Simulation summary

ZnMg2Te3 (Cc), temperature: 300, mass of: Mg, mass: 65.4
functional: Boltzmann equation in r²SCAN, with Mg's mass set to 65.4
4-phonon to total scattering rate ratio τ_4ph⁻¹/τ_tot⁻¹ for heat-carrying modes with one element's mass rescaled (phonon BTE, r2SCAN, 300 K): 18.6 %
Λ_50 at 300 K (phonon BTE, r2SCAN, mass of one element changed): 246.8 nm
lattice thermal conductivity along the a axis at 300 K from the Boltzmann transport equation in r2SCAN with the atomic mass of one element changed: 10.42 W/(m·K)
b-axis lattice thermal conductivity at 300 K (BTE, r2SCAN) with the atomic mass of one element changed: 9.54 W/(m·K)
κ_ph ∥ c (300 K, phonon BTE, DFT-r2SCAN, modified mass for one element): 10.27 W/(m·K)